{"formula": "Y2MnPt9", "sg": "No. 139", "case": "on the lattice of Sc2MnPt9", "xc": "PBEsol", "mean distance to the closest neighbouring atom [Å]": 2.741, "⟨d⟩ from the Y site to its 12 NNs [Å]": 2.790}
{"formula": "Sr2PtNi3", "sg": "No. 166", "xc": "r2SCAN", "ΔE_f [eV atom⁻¹]": -0.22}
{"formula": "KZrTe2", "sg": "No. 160", "xc": "PBEsol", "bulk modulus [GPa]": 38}
{"formula": "CsCl-type CoSi", "case": "+1% uniaxial strain along [111], other dimensions held", "xc": "r2SCAN", "density of states within about 0.2 eV of the Fermi energy [states/eV per atom]": 0.410, "mean magnitude of the group velocity on the Fermi surface [10⁵ m/s]": 3.007, "spin polarisation in the vicinity of the Fermi level [%]": -56.14, "maximum site-projected spin moment [μB]": 0.980, "strain energy per atom [meV atom⁻¹]": -0.585, "applied uniaxial stress (σ > 0 for tension) [GPa]": 3.458}
{"formula": "AlSiO3", "sg": "P-31m", "case": "+1.5% biaxial strain in the (0001) plane", "xc": "r2SCAN0", "computed minimum direct band gap [eV]": 8.130}
{"formula": "Mg2Ni3Si", "sg": "No. 166", "xc": "PBEsol+DMFT", "largest lasting magnetic moment of any d shell in the paramagnetic regime [μB]": 0.044, "maximum instantaneous local moment of a d shell [μB]": 0.927, "quasiparticle mass enhancement": 1.222}
{"formula": "ScAgSi", "sg": "No. 189", "xc": "PBEsol", "ΔE_f [eV atom⁻¹]": -0.62}
{"formula": "Ni3Sn", "sg": "I4/mmm", "xc": "rVV10", "density of states within about 0.2 eV of the Fermi energy [states/eV per atom]": 0.624, "mean magnitude of the group velocity on the Fermi surface [10⁵ m/s]": 4.070}
{"formula": "Te3As4", "sg": "No. 166", "case": "+3% uniaxial strain along [0001], other dimensions held", "xc": "rev-vdW-DF2", "strain energy per atom [meV atom⁻¹]": 2.966, "applied uniaxial stress (σ > 0 for tension) [GPa]": 1.154}
{"formula": "V4CrCo3", "sg": "No. 123", "xc": "PBEsol", "cell volume per atom [Å^3/atom]": 11.7}
{"formula": "Cu6InSn", "sg": "No. 187", "xc": "LDA", "remark": "doubtful: it includes the strain energy of another functional's geometry", "ΔE_f [eV atom⁻¹]": -0.01}
{"formula": "SrAgTeCl", "sg": "No. 129", "xc": "WC", "computed minimum direct band gap [eV]": 1.290}